Calculated properties

r2SCAN meta-GGA gives the (110) facet of Pt5Ni4Cu (P4/mmm, No. 123) (3.8 Å thick layer) a work function of 5.30 eV.
HSEsol predicts that the (100) facet of MgNb2Ir2 (P4/mbm, No. 127) (15.3 Å thick layer) has a work function of 4.18 eV.
DFT-LDA predicts that the (10-10) facet of MgRuAs (P-62m, No. 189) (5.8 Å thick layer) has a work function of 4.43 eV.
DFT (PBEsol) predicts that the (11-20) surface of LaPdCuGa (R3m) (8.7 Å film) has a work function of 3.85 eV.